Crystal & Symmetry & Case & Theory & Result \\
\hline
ScPt5Si & P4/mmm & (112) surface & r²SCAN & surface energy 1.89 J m-2 \\
Sr$_4$Au$_7$ & R$\bar{3}$m & - & r2SCAN+rVV10 & formation enthalpy -0.72 eV/atom \\
CrFe$_2$ & P$\bar{3}$m1 & (21$\bar{3}$0) surface plane & r²SCAN & surface energy 2.92 J m-2 \\
Zn$_2$Be$_3$O$_5$ & Cmc2$_1$ & - & r2SCAN+rVV10 & bulk modulus 193 GPa \\
NaAgAl$_2$(CO$_3$)$_2$(OH)$_4$ & C2/m & - & r²SCAN & stabilisation energy of the self-trapped hole relative to the delocalised hole 0.95 eV; position of the hole polaron level relative to the valence band edge 2.21 eV \\
La$_3$ThW$_6$O$_{24}$ & P1 & spin-unpolarized & HSE06 & formation enthalpy -2.68 eV/atom \\
Zr$_3$SiB$_4$ & P$\bar{6}$m2 & - & r²SCAN & volume 12.4 A^3/atom \\
Sc2Co2NiSi & Cmcm & (112) surface & RPBE & RPBE E$_{ads}$(N$_2$, molecular) -0.95 eV \\